Calculated properties

Task: estimate the revTPSS result for Cu2CoTiSe4 (space group I-42m) (remark: doubtful: it includes the strain energy of another functional's geometry).
Answer: formation energy -0.31 eV per atom

Q: What does r2SCAN give for Ag2ZnSiO4 (space group Pc) ((010)-plane biaxial strain: +1.5%)?
A: The calculated smallest direct gap is 1.137 eV.

Task: estimate the BEEF-vdW result for CrCo2PdN (space group P4/mmm).
Answer: volume 11.4 Å³ per atom

Task: estimate the rev-vdW-DF2 result for TeSeO4 (space group C2).
Answer: mean electron effective mass 0.47 electron masses

Q: What does r2SCAN+rVV10 give for AgZn2AlTe4 (space group I-42m)?
A: The mean electron effective mass is 0.13 electron masses.

Task: estimate the MACE-MPA-0 (machine-learned potential) result for MnCo3Ga2 (space group P-3m1) (+1.2% uniaxial strain along [1-100]).
Answer: energy relative to the unstrained cell 1.210 meV/atom and uniaxial stress, positive in tension 2.656 GPa

Q: What does MACE-MPA-0 (machine-learned potential) give for Mg3IrO6 (space group R-3) (remark: without LO-TO splitting)?
A: The highest zone-center phonon frequency is 661 cm⁻¹.

Task: estimate the PBEsol result for U3O8 (space group Cmmm) (remark: doubtful).
Answer: density of states within about 0.4 eV of the Fermi level 0.905 states/eV per atom and spin polarisation near the Fermi level 70.02 %

Q: What does SOGGA give for InB3NP3 (space group Pm) (at 6 GPa)?
A: The volume is 12.1 Å³ per atom.

Task: estimate the SevenNet-l3i5 (machine-learned potential) result for Zr4GaCdC2 (space group P-6m2).
Answer: elastic constant C44 47.13 GPa, Poisson's ratio (Hill average) 0.291, longitudinal speed of sound in a polycrystal 5.065 km/s, transverse speed of sound in a polycrystal 2.748 km/s and elastic Debye temperature 348.3 K

Task: estimate the PET-OMat-S (machine-learned potential) result for TaMoIr2Co4 (space group Cmmm) (under uniaxial strain of -1.5% in the [001] direction).
Answer: energy relative to the unstrained cell 2.314 meV/atom and uniaxial stress, positive in tension -3.826 GPa

Task: estimate the r2SCAN+D3(BJ) result for Li3GaN2 (space group Ia-3) ((110)-plane biaxial strain: -2%).
Answer: hole mass (harmonic mean over directions) 0.746 m_e

Task: estimate the PET-OMAD-S (machine-learned potential) result for V4AlB5 (space group Amm2) (at a pressure of 4.5 GPa).
Answer: volume 9.1 Å³ per atom

Q: What does MACE-MPA-0 (machine-learned potential) give for La2LuNiAl3Ge2 (space group Amm2) (+3% uniaxial strain along [010], other dimensions held)?
A: The energy relative to the unstrained cell is 4.630 meV/atom and the uniaxial stress, positive in tension is 2.313 GPa.

Q: What does LDA (VWN) give for YUO4 (space group I4_1/amd)?
A: The net magnetic moment is 0.17 μB per atom.

Task: estimate the HSE06 result for CdIn2O4 (space group P-42m).
Answer: density 5.458 g/cm³, mean distance to the nearest neighbour 2.080 Å, lattice constant a 4.875 Å, lattice constant c 5.199 Å and mean distance from the In site to its 4 nearest neighbours 2.060 Å
Experiment gives CdIn2O4 (spinel, Fd-3m) a density of 6.92 g/cm³ (powder).

Task: estimate the r2SCAN-L result for PtFe2Ni5 (space group Cmmm).
Answer: net magnetic moment 1.16 μB per atom

Task: estimate the PBEsol result for Zr8OsRu (space group P-1) (under uniaxial strain of -1.6% in the [001] direction).
Answer: volume 19.9 Å³ per atom

Q: What does rSCAN give for PbZrP2O8 (space group C2/m) (remark: doubtful)?
A: The hole mass (harmonic mean over directions) is 3.332 m_e.

Q: What does HSE06+D3(BJ) give for NbWMoSe6 (space group Cm) (at 2 GPa)?
A: The volume is 18.6 Å³ per atom.

Task: estimate the TASK result for GaAl4N2P3 (space group I-4m2).
Answer: onset of strong absorption (10 per μm) 3.931 eV, reflectance at 589 nm 21.40 %, refractive index at 589 nm 2.716, extinction coefficient at 589 nm 0.118, refractive index at 193 nm 2.809 and extinction coefficient at 193 nm 2.290

Task: estimate the r2SCAN result for Sn2Pb2GeSTe4 (space group Imm2) ((001)-plane biaxial strain: -0.5%).
Answer: hole mass (harmonic mean over directions) 0.089 m_e, energy relative to the unstrained cell 0.669 meV/atom and mean in-plane stress, positive in tension -0.587 GPa

Q: What does vdW-DF-cx give for WZnAl2 (space group I4/mmm)?
A: The volume is 14.7 Å³ per atom.

Q: What does PBEsol give for YHfCoGe2 (space group I-4m2)?
A: The net magnetic moment is 0.05 μB per atom.